DFT results

compound; symmetry; functional; theoretical gap between filled and empty levels [eV]
Ba2 N2 Ru1; I4/mmm; r²SCAN; 0.062